Calculated properties

r2SCAN+rVV10 gives H2O adsorbed on a full inhibitor layer of 3-hexyne (bound by hexyne → C6H9* + ½ H2; 2.7 per nm²) on bare Cu(111) (1.48 nm² cell) a minimum H(molecule)–Cu(surface) distance of 2.56 Å and a net molecular charge in the adsorbed state (Bader partitioning) of -0.05 e.